First-principles data

Formula & Space group & Method & Remark & net spin moment [μB/atom] \\
\hline
K3N5Si3 & P-1, No. 2 & HSE06 & - & 0.00 \\
CuCd4O5 & C2/m & r2SCAN+U & - & 0.00 \\
AlIn5O4 & P-3m1, No. 164 & r2SCAN & - & 0.00 \\
Y2ScZrO5N & R3m & r2SCAN & - & 0.00 \\
Mn2O7Ti & C2221, No. 20 & r2SCAN & - & 0.20 \\
N4Ti2Zn3 & P-4m2, No. 115 & r2SCAN & - & 0.00 \\
Mn3O6W & Pc, No. 7 & r2SCAN+U & - & 0.00 \\
ErO4Ru & P-1, No. 2 & r2SCAN & 4f moments left out & 0.00 \\